Computed values

| Crystal | Symmetry | Case | Theory | Remark | Substitution energy [eV] |
|---|---|---|---|---|---|
| rhombohedral ordered Hg<sub>0.5</sub>Zn<sub>0.5</sub>S | R3m | Sb substitutional on Zn (Sb<sub>Zn</sub>), substituted fraction x = 1/7 | revTPSS | doubtful: it includes the strain energy of another functional's geometry | 2.4 |
| Hf2SSeTe2 | P3m1 | P substituting for S, 1 in 4 | PBE+D3(BJ) | - | 1.8 |
| trigonal Be1 Cd1 Se1 Te1 | P3m1 | Br substitutional on Te (Br<sub>Te</sub>), substituted fraction x = 1/9 | WC | doubtful: it includes the strain energy of another functional's geometry | 1.1 |
| orthorhombic Hf1 O4 W1 | Pmmm | Nb substitutional on Hf (Nb<sub>Hf</sub>) (site 2 of 2), substituted fraction x = 1/6 | rSCAN | doubtful: it includes the strain energy of another functional's geometry | 3.1 |
| monoclinic Hf1 Pt1 S2 Se2 | Pm | Br substitutional on Se (Br<sub>Se</sub>) (next to 2 Hf and 1 Pt), substituted fraction x = 1/8 | PBE+D3(BJ) | - | -0.3 |
| α-Ga<sub>4</sub>GeO<sub>8</sub> | - | Si substitutional on Ga (Si<sub>Ga</sub>) (6-fold site), substituted fraction x = 1/8 | PBEsol | doubtful: it includes the strain energy of another functional's geometry | -0.5 |
| HfCoNiSi2 | I-4m2 | As substituting for Si, 1 in 10 | PET-OMat-S (machine-learned potential) | - | 0.7 |
| cubic Ba2 Nb1 O6 Zr1 | Fm-3m | Sb substitutional on Nb (Sb<sub>Nb</sub>), substituted fraction x = 1/4 | r2SCAN | doubtful: it includes the strain energy of another functional's geometry | 4.6 |
| beta-titanium(III) bromide | - | Sn substitutional on Ti (Sn<sub>Ti</sub>), substituted fraction x = 1/6 | SCAN | doubtful: it includes the strain energy of another functional's geometry | 2.6 |
| rhombohedral C1 Si7 | R3 | Al substitutional on Si (Al<sub>Si</sub>) (site 2 of 3), substituted fraction x = 1/28 | PBEsol | - | 0.7 |
| triclinic C1 Ge2 Si2 Sn1 | P1 | Ga substitutional on Sn (Ga<sub>Sn</sub>) (next to 2 C and 2 Ge), substituted fraction x = 1/6 | PET-OMAD-S (machine-learned potential) | - | -0.4 |
| trigonal Mg1 S3 Zn2 | P3m1 | As substitutional on S (As<sub>S</sub>) (site 5 of 6), substituted fraction x = 1/24 | PBEsol | - | 3.3 |
| trigonal Ge6 Pb1 Sn1 | P3m1 | Bi substitutional on Ge (Bi<sub>Ge</sub>) (site 4 of 6), substituted fraction x = 1/24 | PET-OMat-S (machine-learned potential) | - | 0.4 |
| cubic rhodium ditelluride (RhTe<sub>2</sub>) | Pa-3 | I substitutional on Te (I<sub>Te</sub>), substituted fraction x = 1/16 | r2SCAN | - | 0.7 |
| triclinic Ge5 Si7 | P1 | Al substitutional on Ge (Al<sub>Ge</sub>) (site 5 of 5), substituted fraction x = 1/10 | MACE-MPA-0 (machine-learned potential) | - | 0.4 |
| tetragonal elemental iron (Fe) | I4/mmm | substitutional Al (Al<sub>Fe</sub>), substituted fraction x = 1/32 | PET-OMat-S (machine-learned potential) | doubtful: it relaxed to a cell whose proportions differ from the given one's by over 8% | -0.7 |
| InGaAlAs3 | P3m1 | Sn substituting for In, 1 in 4 | LDA | doubtful: it includes the strain energy of another functional's geometry | 0.8 |
| tetragonal magnesium gallium oxide (MgGa<sub>2</sub>O<sub>4</sub>) | I4<sub>1</sub>/amd | Cu substitutional on Mg (Cu<sub>Mg</sub>), substituted fraction x = 1/4 | PBEsol | doubtful: it includes the strain energy of another functional's geometry | 5.2 |
| SnSiGe2 | Pm | Al substituting for Si (site 1 of 3), 1 in 6 | vdW-DF-C09 | doubtful: it includes the strain energy of another functional's geometry | 0.0 |
| sinoite (disilicon dinitride oxide) | - | Al substitutional on Si (Al<sub>Si</sub>), substituted fraction x = 1/12 | PBEsol | - | 1.9 |
| rhombohedral Co1 Ni1 Si4 | R-3m | Ru substitutional on Co (Ru<sub>Co</sub>), substituted fraction x = 1/4 | MACE-MPA-0 (machine-learned potential) | - | 0.7 |
| monoclinic ordered InP<sub>0.4</sub>As<sub>0.6</sub> | Cm | C substitutional on P (C<sub>P</sub>) (site 2 of 2), substituted fraction x = 1/6 | PBEsol | doubtful | 3.3 |
| Ga3As2Sb | P3m1 | S substituting for Sb (site 2 of 2), 1 in 6 | PET-MAD-S 1.6 (machine-learned potential) | - | -0.6 |
| MoN | P63/mmc | W substituting for Mo (site 2 of 2), 1 in 16 | PBE | - | 0.5 |